DFT results

D022 TaNi3 [I4/mmm]; r²SCAN; ρ: 12.35 g/cc; atomization energy per atom: 5.82 eV atom⁻¹; density of states at the Fermi level: 0.36 per eV per atom
gadolinium lutetium aluminum sulfide (Gd2LuAlS6) [P2_1/c]; r²SCAN; ρ: 5.56 g/cc; ΔE vs. competing phases: 22 meV atom⁻¹; atomization energy per atom: 5.42 eV atom⁻¹
strontium manganese oxide (SrMnO2) [R-3m]; r²SCAN+U; ρ: 5.25 g/cc; ΔE vs. competing phases: 103 meV atom⁻¹
Na3CO2I3 [Cmcm]; PBE; ρ: 2.45 g/cc; ΔE vs. competing phases: 30 meV atom⁻¹; atomization energy per atom: 3.64 eV atom⁻¹
zirconium silver antimonide (Zr5AgSb3) [P6_3/mcm]; r²SCAN; ρ: 7.99 g/cc; ΔE vs. competing phases: -13 meV atom⁻¹; atomization energy per atom: 5.04 eV atom⁻¹; density of states at the Fermi level: 0.49 per eV per atom
TiVSn intermetallic [P-3m1], spin-restricted; r²SCAN; ρ: 7.11 g/cc; atomization energy per atom: 4.33 eV atom⁻¹; density of states at the Fermi level: 1.166 per eV per atom
copper iron titanium sulfide (Cu2FeTiS4) [P-4m2]; r²SCAN; ρ: 3.99 g/cc; atomization energy per atom: 4.37 eV atom⁻¹; density of states at the Fermi level: 0.376 per eV per atom
lanthanum platinum antimonide (LaPtSb) [F-43m]; r²SCAN+rVV10; ρ: 9.59 g/cc; atomization energy per atom: 5.65 eV atom⁻¹
sodium manganese vanadium oxide (NaMn3V4O12) [Im-3]; r²SCAN; ρ: 4.93 g/cc; ΔE vs. competing phases: 12 meV atom⁻¹; atomization energy per atom: 5.61 eV atom⁻¹; density of states at the Fermi level: 0.29 per eV per atom
SrAgO2 [Cmcm]; r²SCAN; ρ: 5.94 g/cc; ΔE vs. competing phases: 67 meV atom⁻¹
ScPd6Be intermetallic [P4/mmm]; r²SCAN; ρ: 9.81 g/cc; ΔE vs. competing phases: 131 meV atom⁻¹; atomization energy per atom: 4.55 eV atom⁻¹; density of states at the Fermi level: 0.93 per eV per atom
Sc5Ga3 intermetallic [P6_3/mcm]; r²SCAN; ρ: 4.29 g/cc; atomization energy per atom: 4.17 eV atom⁻¹
iron chromium sulfide (FeCr3S6) [R3]; r²SCAN; ρ: 3.63 g/cc; ΔE vs. competing phases: 30 meV atom⁻¹; atomization energy per atom: 4.18 eV atom⁻¹
CaUF5 [P4/mmm]; r²SCAN; ρ: 7.03 g/cc; atomization energy per atom: 5.77 eV atom⁻¹
chromium ruthenium fluoride (CrRuF7) [P-1]; r²SCAN+U; ρ: 4.26 g/cc; ΔE vs. competing phases: 51 meV atom⁻¹
silver fluoride (AgF2) [Cmce]; r²SCAN; ρ: 5.79 g/cc; ΔE vs. competing phases: -63 meV atom⁻¹; atomization energy per atom: 2.87 eV atom⁻¹ [lab value: AgF2 (orthorhombic, Pbca): density 5.942 g/cm³]
strontium iron oxide (Sr2Fe2O5) [Cmmm]; r²SCAN+U; ρ: 5.21 g/cc; ΔE vs. competing phases: 30 meV atom⁻¹
lithium thallium telluride (LiTlTe) [Cmcm]; r²SCAN+rVV10; ρ: 6.97 g/cc; atomization energy per atom: 2.88 eV atom⁻¹
Rb9Ni8O17 [Cm]; r²SCAN+U; ρ: 3.67 g/cc; ΔE vs. competing phases: 25 meV atom⁻¹; density of states at the Fermi level: 0.21 per eV per atom
lanthanum beryllium oxide (La2Be4O7) [P312]; r²SCAN; ρ: 4.71 g/cc; ΔE vs. competing phases: 102 meV atom⁻¹; atomization energy per atom: 6.45 eV atom⁻¹
PbSeO3 [R3m]; PBE; ρ: 6.05 g/cc; ΔE vs. competing phases: 31 meV atom⁻¹; atomization energy per atom: 3.99 eV atom⁻¹ [lab value: PbSeO3 (molybdomenite, P21/m): density 7.07 g/cm³]
HoSnBi intermetallic [Cmcm]; r²SCAN+rVV10; ρ: 9.96 g/cc; ΔE vs. competing phases: 70 meV atom⁻¹; density of states at the Fermi level: 0.37 per eV per atom
gadolinium rhodium silicide (GdRhSi) [P-6m2]; PBE; ρ: 8.04 g/cc; atomization energy per atom: 5.57 eV atom⁻¹; density of states at the Fermi level: 0.82 per eV per atom
cesium gallium selenide (CsGaSe3) [P2_1/c]; r²SCAN; ρ: 4.34 g/cc; ΔE vs. competing phases: -3 meV atom⁻¹; atomization energy per atom: 3.17 eV atom⁻¹